Computed values

Task: estimate the GGA-PBEsol result for substitutional Y on the Sc site in tetragonal LaPSc (I4/mmm) (substituted fraction x = 1/10).
Answer: ΔE_sub 0.4 eV

Q: What does GGA-PBEsol give for a (001) slab of monoclinic NaO₆Pb₂Ru (P2₁/c) (film thickness 8.1 Å) (remark: doubtful: the cells may differ in a second way, such as a distortion that only some of them made, so their differences needn't come from the stated change)?
A: The work function Φ is 4.5 eV.